Within r2SCAN, the I2 stacking fault on (0001) in BeO (P6₃mc) (3% out-of-plane tensile strain, with work against the resulting constant stress counted in the energy) is found to have a normal displacement across the fault (positive for expansion) of 0.006 Å and a −eΔφ across the fault, going toward the cation face (φ = electrostatic potential) of -0.196 eV.
Within optB88-vdW//r2SCAN+rVV10, butylamine adsorbed on clean Mo(110) (1.12 nm² periodic slab model) (remark: not checked against measurements) is found to have a ΔE_ads for the molecularly adsorbed state (negative = stable) of -1.57 eV.
the gas-phase dissociative electron attachment e⁻ + HfCpF → HfF + Cp⁻ was studied in B2GP-PLYP-D3(BJ)//ωB97X-D3(BJ) (remark: not checked against measurements), where its thermochemical threshold at 0 K equals 2.56 eV.
Within r2SCAN+rVV10, the reaction RuCp2 → Ru(C5H5)* + C5H5* (RuCp2 = bis(cyclopentadienyl)ruthenium) on bare W(110) (1.13 nm² cell) (remark: crowded by its periodic images) is found to have a Ru-C interatomic distance at the TS geometry (min. of 5 bonds broken in the reaction) of 3.37 Å, a longest ruthenium–carbon distance in the transition state among the 5 such bonds broken in the reaction of 5.61 Å, a TS imaginary frequency (lower bound) of 44 1/cm and a zero-point correction to the TS energy referenced to the separated reactants of -0.14 eV.
Iodoethane adsorbed on amorphous HfO₂ film surface with an areal OH density of 6.7/nm² (1.19 nm² periodic slab model) was studied in HSE06-D3(BJ)//r2SCAN+rVV10 (remark: not checked against measurements; one patch of a glass that a learned potential made), where its ΔE_ads for the molecularly adsorbed state (negative = stable) equals -1.02 eV.
The ligand transfer Cl* + Al(CH3)3 → CH3* + AlCl(CH3)2, which hands CH3 to a top Ni atom (originally bonded to 5 Cl) on NiCl2(10-14) (1.44 nm² cell) was studied in r2SCAN+rVV10 (remark: not checked against measurements), where its pre-reaction adsorption energy, negative for a bound state equals -1.25 eV and its ΔE_rxn (separated reactants → separated products, lowest-energy surface configuration found) equals 0.59 eV.
Within r2SCAN+rVV10, Sn(NMe2)4 adsorbed on bare Ge(100), with buckled dimers (p(2×2)) (molecular adsorption, coverage 0.78 nm⁻²) (remark: at best metastable, as a reacted form is lower in r2SCAN+rVV10) is found to have a minimum N-Ge distance between adsorbate N and surface Ge of 2.05 Å, a largest change in tin-nitrogen bond length on adsorption of 0.201 Å, a largest change in carbon-nitrogen bond length on adsorption of 0.027 Å and a largest change in carbon-hydrogen bond length on adsorption of -0.013 Å.
the gas-phase ion-pair formation e⁻ + SnMeBr3 → SnMeBr2⁺ + Br⁻ + e⁻ was studied in B2GP-PLYP-D3(BJ)//ωB97X-D3(BJ) (remark: not checked against measurements), where its thermochemical threshold at 0 K equals 7.50 eV.
An O atom (neighbours Zn at 1.97 Å (which has 5 O), Zn at 1.98 Å (3 O), In at 2.06 Å (5 O), Zn at 2.43 Å (4 O); 2.81 Å from the defect) at interstitial H (charge -1; as H on metal; nearest metals Zn at 1.6 Å, Zn at 1.7 Å, In at 2.7 Å, In at 3.4 Å and Ga at 3.6 Å) in amorphous 5:1:6 indium-gallium-zinc oxide was studied in LAK ΔSCF on r2SCAN geometries (remark: not checked against measurements; a learned potential made the glass; usually not the lowest form at this charge; includes a lasting rearrangement of the glass; without the cell's charged background, about 0.2 eV higher per unit of positive charge), where its O 1s BE shift vs. mean O BE of the defect-free film equals -0.52 eV.
The step edge parallel to [010] between (100) terraces of Al (Fm3̄m) (6-fold coordinated Al atom (neighbors within 3.41 Å) on the stepped (301) surface with 6.0 Å wide terraces and unreconstructed single-layer steps) was studied in PBEsol, where its outward displacement from the bulk position normal to the vicinal surface equals -0.15 Å and its mean bond-length relaxation (d − d_bulk)/d_bulk equals -2.5 %.
The reaction Si-CH3 + HF → Si-F + CH4 of one molecule with one Si-CH3 bond in organosilicate glass (SiCOH) with one methyl group to each Si (modelled as Si22C22O33H66) (at the bond with the lowest transition state found) was studied in PBE0-D3(BJ) on r2SCAN+rVV10 geometries (remark: barely checked against measurements; the glass is a bond-switching model; probably about 0.2 eV too low, to judge by coupled cluster on molecules), where its E_act with respect to the molecule's most favorable state next to the bond equals 1.88 eV.
A Cl atom (bonded to 3 Cu of the surface; one of 2 alike) of the adsorbed product of the step MoO2Cl* → MoO2* + Cl* (earlier: MoO2Cl2 dissociates at its bond to Cl) on clean Cu(111) (surface concentration Γ = 1.14 nm⁻²) was studied in r2SCAN on r2SCAN+rVV10 geometries (remark: the product may have lower forms), where its ground-state partial charge on Cl from Bader analysis equals -0.50 e, its atoms-in-molecules (AIM) charge on Cl with the core vacancy present and its charge counted equals -0.01 e, its ΔN_Bader of the adsorbate (core-hole state minus ground state, overestimates charge transfer) equals 0.59 and its range of initial-state Cl 2p3/2 core-level shifts among like atoms (max − min) equals 0.07 eV.
Within PBEsol ΔSCF on r2SCAN+rVV10 geometries, a C atom (bonded to 3 H and C; C-C 1.53 Å; one of 2 alike) of intact adsorbed Hf(NEtMe)4 on am-SiO₂ with a surface OH concentration of 4.1 per nm² (surface concentration Γ = 0.69 nm⁻²) (remark: its lab check passed, but had no case like this; one small patch, and a learned potential made the glass; the surface is metastable, as it has a lower form; at best metastable, as a reacted form is lower) is found to have a C 1s core-level binding energy (CLBE, from the surface's pre-adsorption vacuum level, aligned to one measured peak) of 290.36 eV.
Within ωB97M-V//ωB97X-D3(BJ), the gas-phase dissociation PbOCl⁻ → PbO⁻ + Cl (remark: not checked against measurements; unsure, as CCSD(T) disagrees) is found to have a D(0 K) of 4.22 eV.
A Zn atom (bonded to 5 O; to 4 O without the defect; 3.74 Å from the defect) at an O vacancy (charge +2; the missing O was bonded to 3 In and 1 Zn; nearest metals In at 2.2 Å, In at 2.4 Å, Zn at 2.5 Å, In at 2.5 Å and Zn at 3.1 Å) in amorphous InGaZnO₄ was studied in HSE06 on r2SCAN geometries (remark: such values missed their lab check; a learned potential made the glass), where its ⁶⁷Zn NQCC (C_Q) equals 15.2 MHz.
Within HSE06 on r2SCAN geometries, an O atom (neighbours Ga at 1.82 Å (which has 3 O), In at 2.11 Å (5 O), Ga at 2.21 Å (5 O); 2.68 Å from the defect) at an O vacancy (charge +1; the missing O was bonded to 4 Ga; nearest metals Ga at 1.9 Å, Ga at 2.1 Å, Ga at 2.4 Å, Ga at 2.4 Å and Ga at 3.2 Å) in indium gallium oxide (amorphous, 1 In per 5 Ga) (remark: not checked against measurements; a learned potential made the glass; this form is never the stable one in HSE06) is found to have an oxygen-17 isotropic hyperfine coupling (HFC) of -67.8 MHz, a ¹⁷O HFC tensor principal value of least magnitude of -53.2 MHz, an intermediate-magnitude principal component of the oxygen-17 hyperfine interaction of -53.8 MHz and a ¹⁷O hyperfine principal value (largest in magnitude) of -96.4 MHz.
*CH₂NH₂ → *CHNH₂ + *H over Co(0001) was studied in r2SCAN+rVV10//rev-vdW-DF2 (remark: the same calculation in rev-vdW-DF2 missed its lab check), where its forward barrier Ea,fwd, referenced to the adsorbed reactant equals 0.71 eV.
Within r2SCAN, a nearest-neighbor Vac_C–As_Si pair in 4H-SiC (4H phase, charge state -1, on the C site coordinated by 4 Si at 1.89 Å and the Si site coordinated by 4 C at 1.89 to 1.90 Å) (remark: such values missed their lab check) is found to have an average change in carbon 1s binding energy from its perfect-crystal value for 2 atoms 3.9 Å from the defect center (initial-state approximation) of -0.55 eV.
the second intermediate in the aqueous cleavage of the Si-N bond of Si(NH2)2F-NH2 (a cluster model of silicon nitride) by HF with H3O⁺ (3 further explicit waters, etchant at 1 mol/L, its parts already together, associative path; at this point: adduct) was studied in ωB97M-V/SMD//B3LYP-D4, where its Wiberg bond index of the Si–N bond to the leaving group equals 0.50, its IAO-derived charge of the silicon center equals 1.91 e and its intrinsic atomic orbital (IAO) charge of the departing nitrogen equals -0.78 e.
a bilayer of PtSSe (S-Pt-Se from the bottom) on H-MoTe2 in AbA BaC stacking (stacking written from the bottom layer up, anion sites capitalized, lattice mismatch fully accommodated by strain) was studied in LDA (remark: not checked against measurements), where its valence band edge referenced to the upper vacuum level equals -4.879 eV and its conduction band edge with respect to the vacuum level above the slab equals -4.398 eV.
Sb-doped Si₃Ge (P-4m2, 6.25% of Ge sites substituted, 7.5×10²⁰ cm⁻³) (chemically ordered alloy, periodic neutral impurities, r2SCAN lattice of the undoped host) was studied in r2SCAN (remark: not checked against measurements), where its difference in Fermi level depth in the conduction band (with SOC minus without, undoped host, rigid bands, equal electron count) equals 0.000 eV.
A nearest-neighbor Vac_Si–C_Si pair in diamond cubic Si (total magnetic moment 1 μB for q = -1 and 0 μB for q = -2) was studied in DD-r2SCAN (remark: the spin is unsure; a lower electronic state was found; such values missed their lab check), where its Franck–Condon shift dFC in charge state -1, from the geometry of charge state -2 equals 0.29 eV, its Huang–Rhys factor in charge state -1, starting from the geometry of charge state -2 equals 17, its effective phonon frequency ħΩ for charge state -1 in the -1/-2 configuration coordinate diagram equals 16 meV, its Franck–Condon shift dFC in charge state -2, from the geometry of charge state -1 equals 0.29 eV, its Huang–Rhys factor in charge state -2, starting from the geometry of charge state -1 equals 18 and its effective phonon frequency ħΩ for charge state -2 in the -1/-2 configuration coordinate diagram equals 16 meV.
Within PBE0-D3(BJ), gaseous RuCl4 (remark: a ground state's spin is unsure) is found to have an energy of the quintet relative to the singlet of 6.0 kJ/mol and an energy of the triplet relative to the singlet of 21.1 kJ/mol.
Within one-shot HSE06 on r2SCAN+rVV10 orbitals and geometries, a free-standing (11-20) film of 8 cation layers cut from hexagonal (P-3m1) La2O3 (indexing cell: 3.9 × 3.9 × 6.1 Å, adsorbates: none) (remark: not checked against measurements; the k-mesh can miss a band edge) is found to have an ionisation energy I (mean of top and bottom faces) of 4.80 eV, an EA (average of both surfaces) of 0.85 eV and a computed Eg (counting any surface states) of 4.0 eV.